{"formula": "HfC", "sg": "Fm-3m", "case": "dissolved Ir, rich limits set by the pure elements or spontaneous vacancies, ignoring other compounds", "xc": "PBEsol on r2SCAN geometries", "remark": "the same calculation in r2SCAN missed its lab check", "equilibrium activation energy Q for diffusion via Hf vacancies in the Hf-rich limit, measured from its lowest-energy site [eV]": 12.40, "Q (V_C mechanism, equilibrium, Hf-rich, from the most stable site) [eV]": 3.57, "Q (V_Hf mechanism, equilibrium, C-rich, from the most stable site) [eV]": 11.19, "equilibrium activation energy Q for diffusion via C vacancies in the C-rich limit, measured from its lowest-energy site [eV]": 7.22}
{"formula": "cerium-doped P6₃mc ZnO with 2.08% substitution on the zinc sublattice (8.8×10²⁰ dopant atoms/cm³)", "case": "neutral-dopant supercell, cell held at the pristine r2SCAN lattice, mirror-only site symmetry, spin-orbit coupling omitted", "xc": "TASK on r2SCAN geometries", "remark": "not checked against measurements; another form is close in energy, and other methods may prefer it; the relaxation didn't fully converge", "εF − εc for the undoped host with a jellium background at matched electron concentration [eV]": 0.987}
{"formula": "AlN (P63mc) at a doping level of 1.3×10²¹ cm⁻³ (2.78% substitution of N by O)", "case": "periodically repeated neutral dopants, lattice constants fixed at the undoped r2SCAN values, no SOC", "xc": "HSE06 on r2SCAN geometries", "remark": "not checked against measurements", "penetration of the Fermi level into the rigid conduction band of the undoped host filled with as many electrons [eV]": 0.826, "Fermi-level DOS of the undoped crystal in the rigid-band approximation (RBA) at the same electron density n [per eV per cm³]": 8.9e+21}
{"formula": "α-cristobalite SiO2(101) with 4.9 single silanols per nm²", "case": "band of the bend of OH bonded to Si (the higher in wavenumber of 2 such; one mode per cell) at the reacting site after the step O-H* + SiMe3(OMe) → O-SiMe2(OMe)* + CH4, 1.6 nm² cell", "xc": "rev-vdW-DF2", "remark": "not checked against measurements; the product may have lower forms", "IR intensity per cell with the field normal to the surface [km/mol]": 4.3}
{"formula": "non-polar orthorhombic (Pbcn) HfO2 with Sc on 6.25% of the cation sites and V on 6.25% of the cation sites", "case": "stress-free, one quasi-random Hf28Sc2V2O64 cell", "xc": "DFT-PBEsol", "remark": "not checked against measurements", "shortest pseudocubic lattice parameter [Å]": 4.877, "pseudocubic lattice parameter bpc, with apc ≤ bpc ≤ cpc [Å]": 5.166, "max(apc, bpc, cpc) [Å]": 5.697}
{"formula": "bare (110)-oriented Mo", "case": "band of the C-C stretch of CH3 bonded to C (mixed with the rock of CH3 bonded to C; O-C stretch of CH bonded to two C and O; the lower in wavenumber of 2 such; one mode per cell) at the reacting site after the step AlMe2(OiPr) → AlMe(OiPr)* + Me*, cell area 1.1 nm²", "xc": "r2SCAN+rVV10", "remark": "such values missed their lab check in r2SCAN+rVV10; the product may have lower forms", "ω_harm [cm-1]": 915}
{"formula": "GaAs", "case": "gallium–gallium complex (GaAs–GaAs), charge -1, spin 1/2, about C1 symmetry, nucleus: As with 4 Ga at 2.45 to 2.49 Å, 4.14 Å from the atom with the most spin", "xc": "hybrid DFT (HSE06)", "remark": "sensitive to the k-mesh", "Voronoi spin population of the atom [electrons]": 0.043, "s-projected spin magnetization within the atom's PAW sphere [electrons]": 0.002, "p-projected spin magnetization within the atom's PAW sphere [electrons]": 0.024}
{"formula": "gaseous Ti(CF3)4", "case": "name: tetrakis(trifluoromethyl)titanium", "xc": "PBE0-D3(BJ)//ωB97X-D3(BJ)", "remark": "not checked against measurements", "vertical IE [eV]": 11.23, "VEA [eV]": 3.20, "electron affinity (adiabatic) [eV]": 3.83, "vertical detachment energy (VDE) of the anion [eV]": 4.39}
{"formula": "the reaction Co(CH2CHCH2)(CO)3* → Co(CH2CHCH)(CO)3* + H* on Co/Si-terminated CoSi(100) precovered with 20.5 Co per nm²", "case": "1.56 nm² cell", "xc": "RPBE//rev-vdW-DF2", "remark": "may include the slab's own magnetism; DFT didn't follow the whole path", "ETS − E(gas-phase reactant) [eV]": -0.43}
{"formula": "SiFI* → SiF* + I* on the Si-terminated Mo5Si3(110) surface", "xc": "r2SCAN+rVV10//rev-vdW-DF2", "remark": "the same calculation in rev-vdW-DF2 missed its lab check", "forward barrier Ea,fwd, referenced to the adsorbed reactant [eV]": 0.31}
{"formula": "amorphous Ga-Zn-O with Ga:Zn = 1:1", "case": "O atom (bonded to 3 Ga; 3.46 Å from the defect) at an O vacancy holding two H (charge +2; as one H on metal and a hydroxyl; the missing O was bonded to 2 Ga and 1 Zn; nearest metals Ga at 1.5 Å, Zn at 2.4 Å, Ga at 2.5 Å, Zn at 3.1 Å and Zn at 3.3 Å)", "xc": "DFT (r2SCAN)", "remark": "such values missed their lab check; a learned potential made the glass", "¹⁷O quadrupolar coupling constant C_Q [MHz]": 6.06, "asymmetry parameter η of the electric field gradient tensor": 0.66}
{"formula": "amorphous In-Ga-Zn oxide (In:Ga:Zn = 3:2:1)", "case": "O atom (bonded to 2 In, 1 Ga and 1 Zn at 1.88 to 2.62 Å), defect-free, quenched sample 4", "xc": "LAK on r2SCAN geometries", "remark": "such values missed their lab check; a learned potential made the glass", "¹⁷O quadrupolar coupling constant C_Q [MHz]": 2.99}